short-circuited metal-ferroelectric-metal capacitor with (001)-oriented Pca21 Hf₀.₅Zr₀.₅O₂ and RuAl(110) electrodes, 8 cation planes thick, ordered alloy, CsCl-type RuAl strained to fit the film, abrupt single-domain model, polarization counted from cubic fluorite, with 1/2 H added for each outermost cation at its top interface, at the top electrode | r2SCAN+rVV10 (remark: this method missed its lab check; includes any change in the interface's bonding) | change in the electron barrier on polarization switching (pointing away from the electrode minus toward it) -0.42 eV | effective screening length -0.033 Å
short-circuited metal/ferroelectric/metal stack of wurtzite Al₀.₆₇Sc₀.₃₃N (0001) on Pt(111), topped by W(110), 8 cation planes thick, ordered alloy with zigzag chains of the rarer cation, fcc Pt and bcc W strained to fit the film, abrupt single-domain model, at the top electrode | r2SCAN+rVV10 (remark: this method missed its lab check; an electrode reconstructed; includes any change in the interface's bonding) | change in the electron barrier on polarization switching (pointing away from the electrode minus toward it) -0.42 eV | effective screening length -0.017 Å
short-circuited Ir(111)/Pca2_1-HfO₂(001)/Ir(111) heterostructure, t_FE = 8 cation layers, Ir (fcc) strained to the FE, abrupt interfaces, single domain, P referenced to Fm-3m fluorite | PBEsol with a finer k-mesh on r2SCAN+rVV10 geometries (remark: the same calculation in r2SCAN+rVV10 missed its lab check; the electrode is strained by up to 6.4%; includes any change in the interface's bonding) | change in the electron barrier on polarization switching (pointing away from the electrode minus toward it) -0.30 eV
short-circuited metal-ferroelectric-metal stack of orthorhombic Pca2_1 HfO₂(001) with LaO-terminated LaNiO₃(001) on both sides, cation-plane thickness 8, cubic LaNiO₃ perovskite electrodes strained to the film, idealized abrupt single-domain model, P measured from cubic fluorite | PBEsol with a finer k-mesh on r2SCAN+rVV10 geometries (remark: the same calculation in r2SCAN+rVV10 missed its lab check; the electrode is strained by up to 6.6%; an electrode reconstructed; includes any change in the interface's bonding) | change in the electron barrier on polarization switching (pointing away from the electrode minus toward it) 0.31 eV
short-circuited Ir(110)/Pca2_1-Hf₀.₅Zr₀.₅O₂(001)/Ir(110) heterostructure, 8 cation layers, ordered cation arrangement, fcc iridium pseudomorphic to the film, single ferroelectric domain, abrupt junctions, P relative to centrosymmetric cubic fluorite | PBEsol with a finer k-mesh on r2SCAN+rVV10 geometries (remark: the same calculation in r2SCAN+rVV10 missed its lab check; includes any change in the interface's bonding) | change in the electron barrier on polarization switching (pointing away from the electrode minus toward it) -0.36 eV
a shorted capacitor of polar (Pca21) Hf0.5Zr0.5O2 (111) between Ru(0001) electrodes, 6 cation planes thick, ordered alloy, hcp Ru strained to fit the film, abrupt single-domain model, polarization counted from cubic fluorite, with W in place of the metal of the electrode's first plane at its top interface, at the top electrode | r2SCAN+rVV10 (remark: this method missed its lab check; includes any change in the interface's bonding) | change in the electron barrier on polarization switching (pointing away from the electrode minus toward it) 0.31 eV | effective screening length 0.043 Å
metal-ferroelectric-metal stack of (111)-oriented Pca2_1 Hf₀.₅Zr₀.₅O₂ and Pt(111) electrodes at zero bias, 6 cation planes thick, ordered alloy, fcc Pt strained to fit the film, abrupt single-domain model, polarization counted from cubic fluorite, with La in place of all the outermost cations and 1/2 O removed for each outermost cation at its top interface, at the bottom electrode | PBEsol on r2SCAN+rVV10 geometries (remark: the same calculation in r2SCAN+rVV10 missed its lab check; an electrode reconstructed; includes any change in the interface's bonding) | change in the electron barrier on polarization switching (pointing away from the electrode minus toward it) 0.10 eV
Ag(001)/w-AlN(0001)/Ag(001) capacitor in short circuit, 8 cation layers thick, fcc Ag strained to match the film, abrupt interfaces, single domain | TASK on r2SCAN+rVV10 geometries (remark: the same calculation in r2SCAN+rVV10 missed its lab check; the electrode is strained by up to 7.0%; an electrode reconstructed; includes any change in the interface's bonding) | change in the electron barrier on polarization switching (pointing away from the electrode minus toward it) 1.71 eV